InGa₃Se₃S in P3m1, V_{Ga}⁰ defect (site 3 of 3), 32-atom cell, from the pure elements by PBE+D3(BJ) => defect formation energy 2.49 eV
TiMo₃C₃N in P3m1 by MACE-MPA-0 (machine-learned potential) => shear modulus (Hill average) 115.5 GPa, Young's modulus (Hill average) 310.4 GPa, highest zone-centre vibration of the computed cell 586.1 cm⁻¹, energy of mixing from TiMo3N4 and TiMo3C4 in the P-6m2 structure 80.13 meV/atom
Ga₄AsSb₃(010) in Cm, 4.3 Å film by DFT (r2SCAN) => mean distance to the nearest neighbour 2.511 Å, distance between the film's outermost nuclei 2.917 Å, shortest distance between two atoms 2.399 Å
In₂AlAs₂Sb in P3m1, V_{Sb}⁰ defect, 24-atom cell by hybrid DFT (HSE06) (remark: doubtful) => net spin moment of the cell 0.500 μB, largest spin moment on one atom 0.057 μB